Simulation summary

Within r²SCAN+rVV10, TeO3 [Fd-3m] is found to have a formation energy of -0.9 eV/atom. Experimentally, TeO3 (R-3c) has a formation enthalpy of -352 kJ/mol.

rhombohedral Hf2AlN [R-3m, rhombohedral] was studied in DFT-r2SCAN, where its formation energy equals -1.1 eV/atom.